{"compound": "CH7ClCuN2O6", "space_group": "Pnma, no. 62", "method": "r²SCAN+U+rVV10", "formation energy relative to the convex hull [meV per atom]": 461, "D_calc [g/cm³]": 2.34}